Simulation summary

formula	symmetry	case	functional	remark	result
tetragonal Ni2CuGa intermetallic	#123	-	WC	doubtful	mean Fermi velocity ⟨v_F⟩ 4.012 10⁵ m/s
trigonal lithium hexafluorohafnate	#162	at 6 GPa	GGA-PBEsol	-	min. optical phonon freq. at Γ (imag. as negative) 141.0 1/cm; average high-frequency dielectric constant 2.401; direction-averaged n(0) 1.549; linear birefringence (e-ray index minus o-ray index) 0.004